DFT results

Formula; Space group; System; Theory; Remark; Result
CoRhMnSi; F-43m, cubic; -; PBEsol; -; "density of states within about 0.2 eV of the Fermi level 0.277 states/eV per atom; mean Fermi velocity 5.797 10⁵ m/s; spin polarisation near the Fermi level 84.41 %; shear modulus (Hill average) 91.52 GPa; Young's modulus (Hill average) 243.2 GPa; elastic constant C11 319.8 GPa"
V2CSn; P63/mmc, hexagonal; lattice parameters set to V2CGe values; SCAN; -; density of states within about 0.2 eV of the Fermi level 0.590 states/eV per atom
Nb2WMo; C2/m; -; r2SCAN+SOC; -; "density of states within about 0.2 eV of the Fermi level 0.638 states/eV per atom; mean Fermi velocity 6.939 10⁵ m/s"
CuPdPO; P4/nmm, tetragonal; -; r²SCAN; -; density of states within about 0.2 eV of the Fermi level 0.587 states/eV per atom
SnAu2Sb; R-3m, rhombohedral; -0.75% equibiaxial strain in (11-20); PBEsol; -; "density of states within about 0.2 eV of the Fermi level 0.460 states/eV per atom; mean Fermi velocity 10.30 10⁵ m/s; energy relative to the unstrained cell 0.847 meV/atom; mean in-plane stress, positive in tension -0.839 GPa"
AgIrHf2; P4/mmm, tetragonal; -; PBEsol; -; "density of states within about 0.2 eV of the Fermi level 0.737 states/eV per atom; mean Fermi velocity 4.075 10⁵ m/s; shear modulus (Hill average) 47.84 GPa; Young's modulus (Hill average) 131.7 GPa; elastic constant C11 282.0 GPa; elastic constant C12 105.5 GPa"
AlAg2Lu3; P-3m1, trigonal; lattice parameters set to Y3Ag2Al values; LDA; -; density of states within about 0.2 eV of the Fermi level 0.723 states/eV per atom
Mo2Nb3; I4/mmm, tetragonal; -; LDA; -; density of states within about 0.2 eV of the Fermi level 0.708 states/eV per atom
WTi; Amm2, orthorhombic; -; r²SCAN; -; density of states within about 0.2 eV of the Fermi level 1.007 states/eV per atom
Hf2VCN2; Cm; -; HSE06; -; density of states within about 0.2 eV of the Fermi level 0.484 states/eV per atom
Ni5SiAs; P4/mmm; +1% uniaxial strain along [001]; HSE03; -; "density of states within about 0.2 eV of the Fermi level 0.421 states/eV per atom; energy relative to the unstrained cell 0.347 meV/atom; uniaxial stress, positive in tension 1.166 GPa"
Zn2Pt2IrNiTa2; C222, orthorhombic; +1.6% equibiaxial strain in (001); SOGGA; -; "density of states within about 0.2 eV of the Fermi level 0.608 states/eV per atom; energy relative to the unstrained cell 10.04 meV/atom; mean in-plane stress, positive in tension 7.034 GPa"
TiZr2S2Se4; P-3m1, trigonal; -; rVV10; -; "density of states within about 0.2 eV of the Fermi level 0.238 states/eV per atom; shear modulus (Hill average) 22.62 GPa; Young's modulus (Hill average) 56.35 GPa; elastic constant C11 107.5 GPa; elastic constant C12 24.78 GPa; elastic constant C13 13.72 GPa"
Cu2Pd3Ge; Cmmm, orthorhombic; under uniaxial strain of -2% in the [010] direction; PBEsol; -; "density of states within about 0.2 eV of the Fermi level 0.259 states/eV per atom; energy relative to the unstrained cell 1.992 meV/atom; uniaxial stress, positive in tension -2.409 GPa"
Al3InN3As; P3m1, trigonal; -; PBEsol; -; density of states within about 0.2 eV of the Fermi level 0.126 states/eV per atom
BaLaAu2Sn2; P-3m1; +1% uniaxial strain along [0001]; mTASK; -; density of states within about 0.2 eV of the Fermi level 0.622 states/eV per atom
Ni4PdSc; F-43m, cubic; -; HSE06; -; "density of states within about 0.2 eV of the Fermi level 0.752 states/eV per atom; shear modulus (Hill average) 82.69 GPa; Young's modulus (Hill average) 214.0 GPa; elastic constant C11 273.8 GPa; elastic constant C12 123.0 GPa; elastic constant C44 87.96 GPa"
ZrCuZn2; F-43m; on the lattice of ZrAuZn2; vdW-DF3-opt1; -; "density of states within about 0.2 eV of the Fermi level 0.392 states/eV per atom; mean Fermi velocity 6.049 10⁵ m/s"
Nb4B2SnS; P-6m2, hexagonal; -; MS2; -; density of states within about 0.2 eV of the Fermi level 0.392 states/eV per atom
CuAgBr6; P312, trigonal; -; r²SCAN; -; density of states within about 0.2 eV of the Fermi level 1.312 states/eV per atom
YLaCd4; F-43m, cubic; -; PBEsol; -; "density of states within about 0.2 eV of the Fermi level 0.836 states/eV per atom; Drude plasma energy (mean over directions) 3.590 eV; resistivity times mean free path, ρλ (mean over directions) 16.59 10⁻¹⁶ Ω m²"
ZnCuCa2; R3m, rhombohedral; -; HSE06+D3(BJ); -; "density of states within about 0.2 eV of the Fermi level 0.499 states/eV per atom; mean Fermi velocity 6.433 10⁵ m/s"
PtRhFeV; Pmmm, orthorhombic; -; r2SCAN+rVV10; doubtful; "density of states within about 0.2 eV of the Fermi level 0.500 states/eV per atom; mean Fermi velocity 3.952 10⁵ m/s; spin polarisation near the Fermi level -75.43 %; largest spin moment on one atom 3.144 μB"
Cu2GeSe2Te; Imm2, orthorhombic; -; r²SCAN; -; density of states within about 0.2 eV of the Fermi level 0.049 states/eV per atom